Computed values

We ran PBEsol ΔSCF on r2SCAN+rVV10 geometries on an F atom (in C5H2F6O2; bonded to C; one of 6 alike) of reacted hexafluoroacetylacetone (enol) (inserted into a surface Si-Si bond) on Si(100)(2×1) with 0.5 ML OH and 0.5 ML H paired on each dimer, with OH confined to one side of the row (adsorbate coverage of 0.85 per nm²) (remark: not checked against measurements; other products may be lower) and found that its F 1s core-level shift vs. C-bonded F lying 1.34 Å from its non-hydrogen neighbour in gaseous Hhfac is -2.31 eV.

We ran RPBE-D3//r2SCAN+rVV10 on atomic O adsorbed on bare MgO(100) (coverage 0.71 per nm²) (remark: not checked against measurements) and found that its adsorption energy, negative when adsorption is favourable is -2.06 eV and its adsorption energy E_ads, with ½ E(O₂) as the adsorbate reference is 0.83 eV.

We ran rev-vdW-DF2//r2SCAN+rVV10 on the reaction O-[C3H9Si]* + Hf(MeCp)2Me(OMe) → O-Hf(MeCp)2(OMe)* + [C3H9Si]Me (Hf(MeCp)2Me(OMe) = methoxo(methyl)bis(methylcyclopentadienyl)hafnium) at a full inhibitor layer of (dimethylamino)trimethylsilane (bound by SiMe3(NMe2) + H* → SiC3H9* + C2H7N; 2.8 per nm²) on amorphous SiO₂ film surface with an areal OH density of 4.1/nm² (lateral cell area: 1.45 nm²) (remark: not checked against measurements; from a constrained structure, not a true saddle; one patch of a glass that a learned potential made; the slab has a lower form) and found that its transition-state energy referenced to the reactants at infinite separation is 3.24 eV and its transition-state energy relative to the adsorbed state is 3.87 eV.

We ran DD-r2SCAN on a missing oxygen atom in monoclinic Ga₂O₃ (oxygen site having 3 gallium neighbours, mean distance 1.91 Å, excess of spin-up over spin-down worth 1 μB at charge +1 and 0 μB at charge 0, charge 0 relaxed to a metastable form) (remark: one charge is never the lowest (negative U)) and found that its E(+/0) - E_VBM is 3.64 eV and its E_CBM - E(+/0) is 1.90 eV.

We ran rev-vdW-DF2 on the reaction Sc(C2H4)Cp2* → ScCp2* + C2H4* on Al/Sc-terminated Al3Sc(111) (remark: this method missed its lab check; an earlier saddle may be higher; no saddle was found on the path) and found that its barrier along the proposed path, relative to the adsorbed reactant is 0.17 eV.

When oxygen vacancy with incorporated hydrogen near the interface between amorphous Al₂O₃ and the amorphous InGaZnO₄ beneath it (in the amorphous InGaZnO₄, 2.4 Å away from interface 1) is calculated with r2SCAN (remark: one site in one model; a nearby site is lower; a lower state of another sort isn't counted; a lower structure may be missing; the passivant doesn't stay bonded at the defect; includes a wider rearrangement of the stack; not checked against measurements), the detachment energy of hydrogen as a free atom when the Fermi level lies at the valence band edge of amorphous InGaZnO₄ is 4.93 eV, the Eb(H) at EF = midgap of a-InGaZnO₄ (vs. free H atom, Eb > 0 means bound) is 4.18 eV and the H binding energy with EF at the conduction band edge of a-InGaZnO₄ (free-atom reference, positive = bound) is 3.42 eV.

We ran harmonic transition-state theory on optB88-vdW//rev-vdW-DF2 on the surface dissociation step TiNF₂* + * → TiNF* + F* on N/Ti-terminated TiN(100) (remark: the same calculation in rev-vdW-DF2 missed its lab check on barriers) and found that its lg(k_fwd/s⁻¹) at 200 °C is -8.4, its lg(k_fwd/s⁻¹) at 300 °C is -4.7, its lg(k_fwd/s⁻¹) at 400 °C is -2.1 and its log₁₀(k_−1/s⁻¹), reverse step, per site with θ = 1 for each reacting adsorbate, T = 300 °C is 4.5.

When the reaction Rh(CH3C(O)CHC(CH2)O)(acac)2* → Rh(acac)2* + CH3C(O)CHC(CH2)O* on Si-terminated MnP-type RhSi(011) (axes b < a < c) (acac: acetylacetonate) is calculated with rev-vdW-DF2 (remark: this method missed its lab check; the barrier may be too low, as DFT didn't follow the whole path; the saddle is mainly another motion than the bond's breaking), the barrier height from the adsorbed reactant to the transition state is 1.17 eV.

When surface decomposition of PH₃* to PH₂* + H* on the Si termination of CoSi₂(111) is calculated with harmonic transition-state theory on rev-vdW-DF2 (remark: this method missed its lab check on barriers), the lg(k_fwd/s⁻¹) at 200 °C is 4.6, the lg(k_fwd/s⁻¹) at 300 °C is 6.0, the lg(k_fwd/s⁻¹) at 400 °C is 7.1, the log₁₀(k_−1/s⁻¹), reverse step, per site with θ = 1 for each reacting adsorbate, T = 300 °C is 4.2 and the log10 of the reaction probability per incident gas molecule at 300 °C is -0.5.

We ran rev-vdW-DF2 on H₂_ad → 2 H_ad on Mo(321) with a preadsorbed C layer of 7.2 atoms nm⁻² (simulation cell of 1.11 nm² in the surface plane) (remark: the surface itself rearranges) and found that its H–H separation in the transition state of the bond undergoing scission is 1.14 Å, its absolute value of the transition-state imaginary frequency, frozen slab is 675 1/cm, its Bader charge on the adsorbate in the transition state (net) is -0.36 e and its ZPE correction to the forward barrier is -0.09 eV.

When an O atom (bonded to 2 In and 1 Ga; to 1 In, 1 Ga and 2 Zn without the defect; 3.30 Å from the defect) at an O vacancy (charge 0; the missing O was bonded to 1 In, 1 Ga and 2 Zn; nearest metals Ga at 1.5 Å, In at 2.0 Å, Zn at 2.1 Å, Zn at 2.8 Å and Zn at 2.9 Å) in amorphous In-Ga-Zn oxide (In:Ga:Zn = 5:1:6) is calculated with HSE06 on r2SCAN geometries (remark: such values missed their lab check; a learned potential made the glass), the ¹⁷O C_Q is 6.11 MHz.

We ran r2SCAN+rVV10 on rescaled rev-vdW-DF2 geometries on Mo_Si in MoSi₂(112) (tetragonal phase, Si termination, depth 0.5 Å) (remark: the same calculation in rev-vdW-DF2 missed its lab check on pure metals; metastable, as a structure with a displaced host atom lies lower) and found that its formation energy of substitutional Mo on the Si site (referenced to the elemental solids) is 1.86 eV and its solute segregation energy (zero at the corresponding site 4.4 Å deep, negative where this site is more stable) is -0.59 eV.

When an In atom (with a share of the trapped electrons; neighbours O at 2.06, 2.12, 2.46 and 2.51 Å; nearest metal In at 2.96 Å; 1.78 Å from the defect) at an O vacancy (charge 0; the missing O was bonded to 2 In and 1 Zn; nearest metals In at 1.8 Å, In at 1.9 Å, Zn at 2.0 Å, Ga at 3.0 Å and Zn at 3.4 Å) in amorphous InGaZnO₄ cooled from the melt at 3 K/ps is calculated with HSE06 ΔSCF on r2SCAN geometries (remark: not checked against measurements; a learned potential made the glass), the In 3d chemical shift in binding energy, referenced to the average of all In sites in the defect-free film is -0.41 eV.

When Si substituting for Ir at the Σ3 (111)[1-10] symmetric tilt grain boundary in CsCl-type IrAl (substituting on the most compressed Ir site, one solute atom per 0.62 nm²) is calculated with r2SCAN (remark: not checked against measurements; the solute relaxes over 1 Å off that site), the impurity segregation energy with respect to a substitutional lattice site in bulk IrAl (negative if bound) is -1.27 eV.

We ran HSE06 on r2SCAN geometries on an additional La atom in organosilicate glass (SiCOH) containing one CH3 group for every three Si (charge state q = +2, electron chemical potential at midgap, average over the cells' most stable sites) (remark: not checked against measurements; the glass is a bond-switching model) and found that its solution energy referenced to the isolated La atom is -4.18 eV.

We ran r2SCAN-D4//ωB97X-D3(BJ) on the gas-phase protolysis Ir(MeCp)(chd) + CH3OH → Ir(CH3O)(chd) + MeCpH (MeCpH: 1-methylcyclopentadiene, chd: 1,3-cyclohexadiene) (remark: the same calculation in ωB97M-V missed its lab check on transition metals' reaction enthalpies) and found that its reaction enthalpy ΔHr (298 K) is 148.5 kJ/mol.